Simulation summary

Within DFT (r2SCAN), Cu on Ge's site in diamond-cubic Ge in Fd-3m (at the measured lattice, charge -3, atom: Ge with 1 Cu at 2.28 Å and 3 Ge at 2.45 to 2.46 Å, 2.3 Å from the defect) is found to have a net Bader charge on Ge in the ground state of 0.05 e and a defect-induced change in the Bader charge on germanium of 0.05 e.